Simulation summary

Within r2SCAN+rVV10, MgScInSe4 (magnesium scandium indium selenide) in #74 is found to have a magnetic moment of 0.00 μB per atom.

Within HSE06 hybrid DFT, Hf29TiO32N18 in Cm is found to have a calculated electronic band gap E_g with SOC included of 1.32 eV.

Within r2SCAN meta-GGA, Ni5Si4 (nickel silicide) in #11 is found to have a ρ_calc of 6.31 g/cm3, a decomposition energy ΔE_d (compound minus competing phases) of 75 meV/atom, a cohesive energy (E_coh) of 5.08 eV per atom and a N(E_F) of 0.31 per eV per atom.

Within r2SCAN meta-GGA, LiMg2AlTeSe2S in R-3m is found to have a calculated VBM–CBM gap of 1.26 eV.

Mn2CoAl in F-43m was studied in r2SCAN meta-GGA, where its formation energy from the elements equals -0.29 eV per atom.

In experiments on HfSiO4 (I41/amd), the formation enthalpy is -2050.6 kJ/mol, or -3.5422 eV/atom (hafnon (zircon structure), 298 K, drop solution calorimetry). Within r2SCAN+rVV10, HfSiO4 in I41/amd is found to have a formation energy from the elements of -3.51 eV per atom.

ZrGe2 (zirconium germanide) in #141 was studied in r2SCAN meta-GGA, where its formation energy from the elements equals -0.62 eV per atom.

The (110) surface of La2Ir2O7 in Imma was studied in r2SCAN meta-GGA, where its surface energy σ equals 1.17 J/m².

K2BiInS4 (potassium bismuth indium sulfide) in #13 (start: r²SCAN) was studied in GW (G₀W₀@r2SCAN), where its calculated VBM–CBM gap equals 3.00 eV.

Within r2SCANh, Ba2O7Ra2 in #51 is found to have a formation energy from the elements of -2.12 eV per atom.

Within r2SCANh, Sr15SnW8O40 in P1 is found to have a formation energy from the elements of -2.87 eV per atom.

Within r2SCAN meta-GGA, the (2-1-16) surface plane of Sc3V6C8 (scandium vanadium carbide) in #148 is found to have a surface energy σ of 1.85 J/m².

Within HSEsol, PbCu15Zn8AlSi7Te32 in P1 is found to have a formation energy from the elements of -0.28 eV per atom.

Within r2SCAN meta-GGA, Na2Cd15Si8O32 in P-1 is found to have a magnetic moment of 0.00 μB per atom.

Li3U3Sb4 (lithium uranium antimonide) in #220 was studied in r2SCAN meta-GGA, where its ρ_calc equals 8.45 g/cm3, its decomposition energy ΔE_d (compound minus competing phases) equals 222 meV/atom and its cohesive energy (E_coh) equals 3.65 eV per atom.

KNbSe2 (potassium niobium selenide) in #160 was studied in HSE06 hybrid DFT, where its calculated minimum vertical gap between the valence and conduction bands equals 1.39 eV and its calculated electronic band gap E_g with SOC included equals 1.19 eV.

Ba3CsGe4N9Sc12 in #129 was studied in r2SCAN meta-GGA, where its mean atomic volume equals 18.6 Å³ per atom.

Within r2SCAN meta-GGA, intermetallic Nd2AgHg3 in #69 is found to have a ρ_calc of 11.21 g/cm3, a decomposition energy ΔE_d (compound minus competing phases) of -6 meV/atom and a N(E_F) of 0.55 per eV per atom.

Within r2SCAN meta-GGA, the (010) surface plane of ZnTaNbO6 (zinc tantalum niobium oxide) in #60 is found to have a ΔE_ads of undissociated H2 at the r²SCAN level of -0.06 eV.

Within r2SCAN meta-GGA, RbCaAu2As2 (rubidium calcium gold arsenide) in #194 is found to have a magnetic moment of 0.00 μB per atom.

Rb2PbBr4 (rubidium lead bromide) in #61 was studied in r2SCAN+rVV10, where its B_0 equals 13 GPa.

Within r2SCAN meta-GGA, Zn2ScGaO5 (zinc scandium gallium oxide) in #194 is found to have a shear modulus μ of 61 GPa and an E of 165 GPa.

The (100) surface plane of Li3NbSe4 (lithium niobium selenide) in #33 was studied in r2SCAN+rVV10, where its ionization potential (IP) equals 5.69 eV.

Within r2SCAN meta-GGA, CaPd2O5 (calcium palladium oxide) in #2 is found to have a formation energy from the elements of -1.24 eV per atom.

Within r2SCANh, Ga2Mg3O18Te4 in #150 is found to have a calculated VBM–CBM gap of 3.04 eV.

intermetallic Pd2Cd3In2 in #72 was studied in r2SCAN meta-GGA, where its ρ_calc equals 9.43 g/cm3, its decomposition energy ΔE_d (compound minus competing phases) equals 88 meV/atom, its cohesive energy (E_coh) equals 2.61 eV per atom and its N(E_F) equals 0.29 per eV per atom.

B2CLa in #166 was studied in DFT (PBEsol), where its magnetic moment equals 0.00 μB per atom.

MgHg8Zn3S12 in Fmm2 was studied in r2SCAN meta-GGA, where its mean atomic volume equals 23.9 Å³ per atom.

Within r2SCAN meta-GGA, the (301) surface plane of Sc4V7C9 (scandium vanadium carbide) in #8 is found to have a surface energy σ of 1.60 J/m².

Within r2SCAN+U, NiAl2O4 in P1 is found to have a mean atomic volume of 9.3 Å³ per atom.

Within r2SCAN+rVV10, Na2Zn11S12 in P42/nmc is found to have a B_0 of 74 GPa.

Within r2SCAN+U, Sr4Fe4O11 (strontium iron oxide) in #65 is found to have a shear modulus μ of 83 GPa and an E of 210 GPa.